Computed values

Formula; Functional; Remark; Result
reaction Mo((CH3)3CN)(N(CH3)2)* → Mo((CH3)3CN)* + N(CH3)2* on Mo(111); harmonic transition-state theory on rev-vdW-DF2; this method missed its lab check on barriers; "log₁₀ of the forward rate constant k_f (s⁻¹) at 200 °C 5.0; log₁₀ of the forward rate constant k_f (s⁻¹) at 300 °C 6.4; log₁₀ of the forward rate constant k_f (s⁻¹) at 400 °C 7.4; log10 of the reverse rate coefficient in s⁻¹ per surface site at 300 °C, for unit coverages of the reacting species 9.5"
decomposition of surface-bound BCl₃ to surface-bound BCl₂ and chlorine adatom on Rh(211); harmonic transition-state theory on r2SCAN+rVV10//rev-vdW-DF2; "the same calculation in rev-vdW-DF2 missed its lab check on barriers; the slab's lower magnetic state isn't used"; "log₁₀ of the forward rate constant k_f (s⁻¹) at 200 °C 12.2; log₁₀ of the forward rate constant k_f (s⁻¹) at 300 °C 12.3; log₁₀ of the forward rate constant k_f (s⁻¹) at 400 °C 12.4; log10 of the reverse rate coefficient in s⁻¹ per surface site at 300 °C, for unit coverages of the reacting species 2.8; log10 of the probability of reaction per surface impingement from the gas at 300 °C 0.0"
C–H activation step C5H6(a) → C5H5(a) + H(a) on iridium (111); harmonic transition-state theory on RPBE//rev-vdW-DF2; -; "log₁₀ of the forward rate constant k_f (s⁻¹) at 200 °C 7.3; log₁₀ of the forward rate constant k_f (s⁻¹) at 300 °C 8.3; log₁₀ of the forward rate constant k_f (s⁻¹) at 400 °C 9.1; log10 of the reverse rate coefficient in s⁻¹ per surface site at 300 °C, for unit coverages of the reacting species 4.8; log10 of the probability of reaction per surface impingement from the gas at 300 °C -2.1"
reaction TiCpCl3* → TiCpCl2* + Cl* on Si-terminated C49-TiSi2(021) (axes a < c < b); harmonic transition-state theory on RPBE//rev-vdW-DF2; "DFT didn't follow the whole path; the reactant is unbound in this method, so this means little"; "log₁₀ of the forward rate constant k_f (s⁻¹) at 200 °C 10.3; log₁₀ of the forward rate constant k_f (s⁻¹) at 300 °C 10.7; log₁₀ of the forward rate constant k_f (s⁻¹) at 400 °C 10.9"
Langmuir–Hinshelwood step cyclo[C(C(CH)(CH₂))CH(O)CHC(C)CHCH](a) + O(a) → cyclo[C(C(C)(CH₂))CH(O)CHC(C)CHCH](a) + OH(a) over Ru(0001); harmonic transition-state theory on rev-vdW-DF2; this method missed its lab check on barriers; "log10(k_f/s⁻¹) at 200 °C, per site at unit coverages -2.2; log10(k_f/s⁻¹) at 300 °C, per site at unit coverages 0.5; log10(k_f/s⁻¹) at 400 °C, per site at unit coverages 2.4; log10 of the reverse rate coefficient in s⁻¹ per surface site at 300 °C, for unit coverages of the reacting species 4.5"
the reaction SiHF3* → SiF3* + H* on Ni/Si-terminated NiSi(010) (axes b < a < c); harmonic transition-state theory on r2SCAN+rVV10//rev-vdW-DF2; the same calculation in rev-vdW-DF2 missed its lab check on barriers; "log₁₀ of the forward rate constant k_f (s⁻¹) at 200 °C 12.9; log₁₀ of the forward rate constant k_f (s⁻¹) at 300 °C 12.9; log₁₀ of the forward rate constant k_f (s⁻¹) at 400 °C 12.9; log10 of the reverse rate coefficient in s⁻¹ per surface site at 300 °C, for unit coverages of the reacting species 5.8; log10 of the probability of reaction per surface impingement from the gas at 300 °C 0.0"